DFT results

DD-PBE0 on HSE06 geometries run on monoclinic Ga₂O₃, S dopant on an O site adjacent to a S dopant on an O site, charge +1, spin 1/2, on the O site with 3 Ga at a mean 1.91 Å and the O site with 3 Ga at a mean 1.91 Å, about Ci symmetry, nucleus: Ga with 4 O at 1.83 to 1.86 Å, 4.77 Å from the atom with the most spin, mean of 2 alike (remark: this charge is never the stable one; the isotropic part lacks core polarization) finished: A_iso(⁶⁹Ga) = 12.5 MHz, b(⁶⁹Ga) (axial hf term, A∥ = a + 2b) = 1.21 MHz
DD-PBE0 on HSE06 geometries run on wurtzite GaN, Ge dopant on a Ga site adjacent to a F interstitial, charge +1, spin 1/2, about C1 symmetry, nucleus: Ga with 4 N at 1.89 to 1.95 Å, 1.89 Å from the atom with the most spin (remark: this charge is never the stable one; the isotropic part lacks core polarization) finished: A_iso(⁶⁹Ga) = -101 MHz, b(⁶⁹Ga) (axial hf term, A∥ = a + 2b) = 2.16 MHz